Calculated properties

Q: What does RPBE//rev-vdW-DF2 give for Mo(111) with adsorbed CH$_3$I (remark: the same calculation in rev-vdW-DF2 missed its lab check on binding energies)?
A: The free energy of adsorption with harmonic vibrational contributions at 200 °C and 10 Pa is 0.66 eV, the free energy of adsorption with harmonic vibrational contributions at 300 °C and 10 Pa is 0.87 eV and the free energy of adsorption with harmonic vibrational contributions at 400 °C and 10 Pa is 1.09 eV.